According to rev-vdW-DF2, a neutral hafnium vacancy (next to 2 B and 4 C) in cubic Hf4BC3 (Pm-3m) (32-atom supercell, elemental reference states) (remark: doubtful: it includes the strain energy of another functional's geometry) has an energy of formation of 9.1 eV.

At the SOGGA11 level, tetragonal K2NaMnCl6 (I4/m) (remark: doubtful) shows a computed largest Eg near the Fermi energy of 0.931 eV.

According to PBEsol, an indium-on-tin substitution (next to 4 Ge) in monoclinic ordered Sn0.4Ge0.6 (C2/c) (1 out of 12) has an electronic DOS in a window of about ±0.4 eV centered on the Fermi energy of 0.172 states/eV per atom.

At the HSE06 level, tetragonal Cu8Ni4In3Sn (I4mm) shows a computed VBM–CBM gap of 0.0 eV.